{"formula": "wurtzite aluminum nitride", "sg": "P6₃mc, no. 186", "case": "-2.4% equibiaxial strain in (112̄0), other strain components zero", "xc": "MEAM (force field)", "E_strain [meV per atom]": 20.34, "average in-plane stress (tensile positive) [GPa]": -13.49}
{"formula": "Al₆WO₁₂", "sg": "R3̄, no. 148", "xc": "r²SCAN", "cell length a [Å]": 8.604, "c-axis length [Å]": 8.044, "ρ_calc [g/cm3]": 5.194, "average nearest-neighbor distance [Å]": 1.865, "shortest O–neighbor distance in the first coordination shell [Å]": 1.843, "d_max from O to its first coordination shell [Å]": 2.016}
{"formula": "CdSn₂I₆", "sg": "C2/m, no. 12", "case": "ε_[100] = +0.5%, uniaxial", "xc": "r2SCAN+rVV10", "E_strain [meV per atom]": 0.033, "σ_uniaxial (tensile > 0) [GPa]": 0.063}
{"formula": "B₇N₅P₂", "sg": "I4̄m2, no. 119", "case": "at 5 GPa", "xc": "GGA-PBEsol", "V/N [Å^3/atom]": 7.2}